When P63mc ZnO containing 1.2×10²¹ cm⁻³ of I_O substitutional defects (2.78% of O sites) (periodically doped with neutral impurities, r2SCAN cell parameters from before doping, excluding SOC) is calculated with LAK on r2SCAN geometries (remark: not checked against measurements), the band velocity at the Fermi surface normalized to the undoped band's (corrected for the dopant array's band folding) is 1.01, the retained spectral weight (unfolded band, Fermi surface) is 93 %, the I-derived fraction of the band at the Fermi level E<sub>F</sub> is 1.6 % and the site-projected band weight at the Fermi surface (replaced atom, before doping) is 1.5 %.
When bulk GaAs (F-43m) in which 3.7% of the gallium sites are occupied by cadmium (impurity density 8.1×10²⁰ cm⁻³) (periodically doped with neutral impurities, r2SCAN cell parameters from before doping, excluding SOC) is calculated with LAK on r2SCAN geometries (remark: not checked against measurements), the band velocity at the Fermi surface normalized to the undoped band's (corrected for the dopant array's band folding) is 0.96, the retained spectral weight (unfolded band, Fermi surface) is 81 %, the Cd-derived fraction of the band at the Fermi level E<sub>F</sub> is 5.8 % and the site-projected band weight at the Fermi surface (replaced atom, before doping) is 1.1 %.
We ran LAK on r2SCAN+rVV10 geometries on 2H-WS2 (P63/mmc) with V on 2% of the W sites (3.7×10²⁰ cm⁻³) (bulk layered crystal, periodic array of neutral dopants, at the undoped r2SCAN+rVV10 lattice, no spin-orbit coupling) (remark: not checked against measurements) and found that its band velocity at the Fermi surface normalized to the undoped band's (corrected for the dopant array's band folding) is 0.97, its retained spectral weight (unfolded band, Fermi surface) is 86 %, its V-derived fraction of the band at the Fermi level E<sub>F</sub> is 8.4 % and its site-projected band weight at the Fermi surface (replaced atom, before doping) is 1.4 %.
We ran HSE06 on r2SCAN geometries on zinc-blende SiC (3C, F-43m) with 6.25% Bi substitution on the Si sublattice (3.0×10²¹ dopants/cm³) (periodically doped with neutral impurities, r2SCAN cell parameters from before doping, excluding SOC) (remark: not checked against measurements) and found that its band velocity at the Fermi surface normalized to the undoped band's (corrected for the dopant array's band folding) is 0.99, its retained spectral weight (unfolded band, Fermi surface) is 96 %, its Bi-derived fraction of the band at the Fermi level E<sub>F</sub> is 10 % and its site-projected band weight at the Fermi surface (replaced atom, before doping) is 4.7 %.
We ran HSE06 on r2SCAN geometries on heavily germanium-doped β-Ga<sub>2</sub>O<sub>3</sub> (C2/m) with dopants occupying 4.17% of the gallium sites (1.6×10²¹ atoms/cm³) (ordered neutral dopants, site CN = 4 (O neighbors), undoped-host lattice (r2SCAN), site sym. m, w/o SOC) (remark: not checked against measurements; another form is close in energy, and other methods may prefer it) and found that its band velocity at the Fermi surface normalized to the undoped band's (corrected for the dopant array's band folding) is 1.03, its retained spectral weight (unfolded band, Fermi surface) is 94 %, its Ge-derived fraction of the band at the Fermi level E<sub>F</sub> is 5.9 % and its site-projected band weight at the Fermi surface (replaced atom, before doping) is 2.0 %.